## FeVO3 (R32), start: HSE06
spin-polarised G₀W₀@HSE06 (with r2SCAN+U's spin-orbit coupling added) results
fundamental gap from one-shot GW on top of HSE06 including spin–orbit effects: 1.42 eV
energy separation between spin-up and spin-down conduction band minima from one-shot GW on HSE06 with spin-orbit interaction: 1.68 eV
offset of the lowest unoccupied d level above the conduction band edge from HSE06-based G₀W₀ including spin-orbit coupling: 0.00 eV

## rhombohedral GeVO₃ (R3̄, no. 148), start: HSE06
spin-polarised G₀W₀@HSE06 (with r2SCAN+U's spin-orbit coupling added) results
fundamental gap from one-shot GW on top of HSE06 including spin–orbit effects: 3.07 eV
energy separation between spin-up and spin-down conduction band minima from one-shot GW on HSE06 with spin-orbit interaction: 0.00 eV
offset of the lowest unoccupied d level above the conduction band edge from HSE06-based G₀W₀ including spin-orbit coupling: 1.49 eV